{"formula": "calcium tetraboride", "sg": "P4/mbm", "case": "(110) facet, top layer B, then 2 B", "xc": "DFT-r2SCAN", "work function [eV]": 4.51}
{"formula": "MnIr2", "sg": "Cm", "case": "(001) surface, ending in Mn over Ir", "xc": "DFT-r2SCAN", "work function [eV]": 4.71}
{"formula": "B2Mg2Rh5V", "sg": "P4/mbm", "case": "(310) facet, top layer V2Rh2B2, then Mg", "xc": "DFT-r2SCAN", "work function [eV]": 4.56}
{"formula": "La3Au3Bi4", "sg": "I-43d", "case": "(211) surface, ending in Au over Bi", "xc": "r2SCAN+rVV10", "work function [eV]": 4.36}